| crystal | symmetry | case | theory | result |
|---|---|---|---|---|
| MgBeSi2P4 | I-4 | Al on the Be site, defect formation energy minimized over growth conditions | r2SCAN with HSE06 band edges | E_form at the VBM (q = +1) -1.41 eV; E_form at the VBM (q = 0) 0.52 eV |
| InGa3N4 | P3m1 | Ga interstitial | HSE06 hybrid DFT | charge-state transition level (+3/+1) referenced to the VBM 1.68 eV; charge-state transition level (+3/+1) under the CBM 0.18 eV |